Simulation summary

Formula, Symmetry, System, Theory, Remark, Result
Mg₂EuSb₂, P3̄m1, -, LDA, -, density of states within about 0.4 eV of the Fermi level 1.377 states/eV per atom; spin polarisation near the Fermi level 96.47 %; largest spin moment on one atom 6.793 μB
Co2PtNiCu4, P3m1, "(11-20) surface, 6.4 Å film", EAM (force field), -, surface energy 2.06 J/m²
ordered InAs₀.₅Sb₀.₅(100) slab, P4/nmm, 8.5 Å film, HSE06, doubtful, work function 4.53 eV
6R-TaS2, R3m, -, optB88-vdW, -, density of states within about 0.4 eV of the Fermi level 0.526 states/eV per atom
Ba2MgAs2, Cmc21, "(100) surface, 4.5 Å film", HSE06, -, theoretical smallest direct gap 1.501 eV
FeBa₃O₄, R3̄c, -, PBEsol+U, -, theoretical widest gap near the Fermi level 1.950 eV; theoretical gap between filled and empty levels 1.950 eV
D019 SnNi₃, -, "Rh replacing Ni, 1 in 18", PBEsol, -, density of states within about 0.4 eV of the Fermi level 0.877 states/eV per atom
Hf2CSb, R-3m, "B substituting for C, 1 in 7", PBEsol, -, density of states within about 0.4 eV of the Fermi level 0.557 states/eV per atom
Zr₃HfS₆Se₂, Cm, -, mBEEF, doubtful: it includes the strain energy of another functional's geometry, formation energy -1.64 eV per atom
Ti₈SiC₃, R3̄m, "Ta replacing Ti (3-fold site), 1 in 16", r2SCAN, -, lattice constant a 6.182 Å; lattice constant c 16.03 Å; mean distance from the doped site to its 3 nearest neighbours 2.179 Å; change in volume per atom -0.547 %
Ru₂LaSb₂(101) slab, I4/mmm, 12.3 Å film, PBEsol, -, density of states within about 0.2 eV of the Fermi level 0.765 states/eV per atom
6H-zinc monosulfide, P6₃mc, "neutral Zn monovacancy (site 2 of 3), 36-atom cell", LDA, -, largest spin moment on one atom 0.000 μB